DFT results

| compound | space group | case | theory | remark | result | observed |
|---|---|---|---|---|---|---|
| perovskite sodium antimonate | Pnma | (1 0 0) surface, 5.5 Å thick | HSE06@PBE | - | calculated minimum direct band gap 2.973 eV | bulk NaSbO3 (ilmenite, R-3): band gap 3.6 eV |
| HfZrSe$_4$ | P$\bar{3}$m1 | - | B3LYP | - | calculated largest energy gap near the Fermi level 1.219 eV; calculated energy gap between occupied and unoccupied states 1.219 eV | - |
| Ga2NAs | R3m | (11-20) surface, 7.2 Å film | PBE | - | electron affinity 4.2 eV | - |
| LaYAl2O6 | R32 | neutral Y vacancy, 40-atom cell | PBE | - | calculated largest energy gap near the Fermi level 4.566 eV; calculated energy gap between occupied and unoccupied states 0.000 eV | - |
| Nb2HfO6 | P42/mnm | - | PBEsol | - | lattice parameter a 4.895 Å; lattice parameter c 8.956 Å; mass per unit volume 7.123 g/cm³; avg. NN distance r$_{NN}$ 2.005 Å; shortest interatomic distance 1.997 Å | - |
| CuPt-ordered InAlP2 | R3m | (11-20) surface, 6.1 Å film | HSE06@PBE | - | electron affinity 4.6 eV | - |
| MoFeB | P$\bar{6}$2m | - | PBE | - | net magnetic moment μ 0.4 μB per atom | - |
| Ni$_2$Cu$_3$ | C2/m | (0 0 1) surface, 7.9 Å thick | PBEsol | - | E$_{surf}$ 2.7 J m-2 | - |
| CrAsS$_4$ | - | 2D sheet | PBE | not the ground state | net magnetic moment μ 0.5 μB per atom | - |
| B2 iron rhodium | Pm$\bar{3}$m | (1 1 0) surface, 12.8 Å thick | PET-OMat-S (machine-learned potential) | - | E$_{surf}$ 1.9 J m-2 | - |
| TaNb$_5$P$_6$ | Imm2 | - | PBEsol | - | calculated bandgap 0.0 eV | - |
| aluminium tantalate (AlTaO$_4$) | - | film with its surfaces parallel to the (001) planes, with a thickness of about 10 Å | PBEsol | - | ionization potential 6.8 eV | - |
| MgCdTe2 | R3m | neutral Mg-on-Cd antisite, 28-atom cell, from the pure elements | PBE | - | energy of formation -0.8 eV | - |
| Hf$_2$TiC$_3$ | Cmmm | (0 1 0) surface, 20.3 Å thick | PET-OMat-S (machine-learned potential) | - | E$_{surf}$ 1.7 J m-2 | - |
| Al$_3$NPSb | Cm | neutral native P interstitial, 36-site supercell | PBEsol | - | near-Fermi-level density of states (DOS, window half-width ≈ 0.4 eV) 0.154 states/eV per atom | - |
| Cd$_2$Hg$_3$SeTe$_4$ | Imm2 | (1 0 0) surface, 4.6 Å thick | LAK | doubtful: it includes the strain energy of another functional's geometry | E$_{surf}$ 0.2 J m-2 | - |
| ruthenium(IV) oxide (RuO$_2$) | P4$_2$/mnm | (0 0 1) surface, 4.6 Å thick | RPBE | - | WF 4.2 eV | RuO2 (P42/mnm): work function 4.9 eV |
| Hf$_5$ZrN$_6$ | P$\bar{6}$2m | - | PET-MAD-S 1.6 (machine-learned potential) | - | cell volume per atom 12 Å³ per atom | - |
| HfTeS$_2$ | P2$_1$/m | - | PBE | - | near-Fermi-level density of states (DOS, window half-width ≈ 0.4 eV) 0.086 states/eV per atom | - |
| SnHfSi$_2$O$_8$ | P$\bar{1}$ | - | SevenNet-l3i5 (machine-learned potential) | - | Hill-averaged shear modulus G$_H$ 119.1 GPa; aggregate Young's modulus Y (VRH) 299.9 GPa; maximum zone-centre phonon frequency ω$_{max}$ of the modelled cell 824.3 cm-1; alloy formation enthalpy from the C2/m parent compounds SnSi$_3$O$_8$ and SnHf$_3$O$_8$ 44.78 meV per atom; Poisson's ratio from the Hill-averaged bulk and shear moduli 0.259; isotropic aggregate V$_P$ 7.473 km s⁻¹ | - |
| NaTiWO4 | P3m1 | - | PBE+D3(BJ) | - | cell volume per atom 11 Å³ per atom | - |
| ScAgP$_2$S$_6$ | P$\bar{3}$1c | 2D sheet, 2L | HSE06 | - | calculated minimum direct band gap 3.025 eV | - |
| RuIr | P4/mmm | (1 1 0) surface, 9.5 Å thick | PBEsol | - | calculated bandgap 0.0 eV | - |
| ferroelectric lithium tantalate | - | (11$\bar{2}$0) surface, 5.1 Å thick | PBE0@PBE | - | electron affinity 1.5 eV | - |
| Zr$_2$Br$_5$Cl$_3$ | P1 | - | TPSS | doubtful | m$_h$* (harmonic average over directions) 1.631 m_0 | - |
| Al$_2$TaNbO$_8$ | Cm | - | HSE06 | doubtful: it includes the strain energy of another functional's geometry | alloy formation enthalpy from the Cmc21 parent compounds AlTaO$_4$ and AlNbO$_4$ 1.766 meV per atom | - |
| barium monosilicide (BaSi) | Cmcm | (0 0 1) surface, 8.2 Å thick | PBEsol | - | avg. NN distance r$_{NN}$ 2.859 Å; height difference between the highest and lowest nuclei in the film 6.682 Å; shortest interatomic distance 2.369 Å | - |
| InGa$_5$N$_6$ | P3m1 | neutral N vacancy (site 5 of 6), supercell size: 36 atoms, reference: pure elements | MACE-MPA-0 (machine-learned potential) | - | energy of formation 2.6 eV | - |
| ferric oxychloride (FeOCl) | Pmmn | 2D sheet, 1L | rev-vdW-DF2 | not the ground state | ΔE$_f$ -1.0 eV per atom | - |
| niobium monocarbide (NbC) | F$\bar{4}$3m | (1 1 0) surface, 6.8 Å thick | LDA | - | near-Fermi-level density of states (DOS, window half-width ≈ 0.2 eV) 0.335 states/eV per atom | - |
| Sn2GeSiO8 | Cmm2 | neutral Sn vacancy (site 1 of 2), 24-atom cell | PBE+D3(BJ) | - | total spin moment m$_s$ of the cell 3.984 μB; maximum local spin moment 0.577 μB | - |
| Si2N2O | Cmc21 | (110) surface, 9.4 Å film | r2SCAN | - | electron affinity 2.7 eV | - |